Computed values

grain boundary diffusion of Zn in bcc Mo along the Σ3(112)[1-10] symmetric tilt boundary by RPBE (remark: the same calculation in r2SCAN missed its lab check) -> Em(Zn_Mo–V_Mo) along [1-10] 1.41 eV, Em(Zn_Mo–V_Mo) along [11-1] 1.19 eV